DFT results

Formula & Case & Functional & Remark & Result \\
\hline
α-GaN & complex formed by manganese substituting for gallium and boron substituting for gallium, charge +1, spin 3/2, about C1 symmetry, nucleus: Ga with 4 N at 1.93 to 2.00 Å, 3.25 Å from the atom with the most spin & hybrid DFT (HSE06) & - & nuclear quadrupole coupling constant (NQCC) of gallium-69 16.6 MHz; asymmetry parameter of the electric-field-gradient (EFG) tensor 0.27; spin density integrated over the atom's Voronoi cell 0.009 electrons; spin-up minus spin-down s occupation in the atom's PAW sphere 0.004 electrons; PAW-sphere p spin population of the atom 0.007 electrons; N$_d$↑ − N$_d$↓ in the atom's PAW sphere -0.001 electrons \\
monoclinic Ga$_2$O$_3$ & complex formed by nitrogen substituting for oxygen and lithium substituting for gallium, charge +1, spin 1, on the Ga site with 4 O at a mean 1.84 Å and the O site with 3 Ga at a mean 1.91 Å, about C1 symmetry, nucleus: Ga with 5 O at 1.92 to 2.04 Å and 1 N at 2.20 Å, 2.2 Å from the atom with the most spin & hybrid DFT (HSE06) & the sign means little, as η is near 1 & nuclear quadrupole coupling constant (NQCC) of gallium-69 17.1 MHz; asymmetry parameter of the electric-field-gradient (EFG) tensor 0.95 \\